Computed values

1. Pm-3m SrTiO3(110) on F-43m SiC(110): r2SCAN+rVV10 work of separation 3.02 J/m², shortest distance across 1.67 Å, interface dipole -1.38 eV
2. In$_{x}$Ga$_{1-x}$N (x = 0.125)/AlN on GaN(0001): HSE06 + spin-orbit coupling electron barrier from the first layer into the second 1.72 eV, computed first layer's gap 2.75 eV, computed second layer's gap 5.08 eV
3. monolayer Sb2Te3 on NbC(100): r2SCAN+rVV10 with HSE06 band edges (remark: the sheet didn't stay whole; this method failed a lab check: a barrier's change between two contacts, against spectra) electron barrier -0.356 eV, hole barrier 1.09 eV
4. Ni$_{3}$N (10$\bar{1}$1) on top of AlSb (110): r2SCAN+rVV10 shortest distance across 2.34 Å, interface dipole 0.111 eV
5. LuPd (100) deposited on LiBr (100): r2SCAN+rVV10 with HSE06 band edges (remark: this method failed a lab check: a barrier's change between two metals on one substrate) electron barrier 2.55 eV, hole barrier 3.58 eV
6. F-43m GaSb(111)A on P-421m AgYTe2(101): r2SCAN+rVV10 with HSE06 band edges valence offset (film less substrate) 0.558 eV, conduction offset (film less substrate) -0.264 eV
7. Na$_{2}$S (111) on top of BaMg$_{2}$As$_{2}$ (0001): r2SCAN+rVV10 work of separation 0.997 J/m², shortest distance across 2.59 Å, interface dipole -1.76 eV
8. Mo(110) on CaWO4(001) (scheelite structure): r2SCAN+rVV10 (remark: this method failed a lab check: a work of adhesion's change between two substrates) work of separation 1.51 J/m², work of adhesion (at most twice the metal's surface energy) 1.51 J/m², contact angle 123 degrees
9. CsF (100)/InAs (100): r2SCAN+rVV10 with HSE06 band edges valence offset (film less substrate) -4.20 eV, conduction offset (film less substrate) 2.86 eV
10. rhombohedral MoS$_{2}$ (0001) on top of KAgO (101): r2SCAN+rVV10 work of separation 0.261 J/m², shortest distance across 3.00 Å, interface dipole 1.89 eV
11. Pd$_{4}$Se (100) on top of cubic ZnS (110): r2SCAN+rVV10 (remark: this method failed a lab check: work of separation) work of separation 1.77 J/m²
12. Ruddlesden-Popper SrLa2Al2O7 (I4/mmm): DFT-r2SCAN formation energy -3.51 eV/atom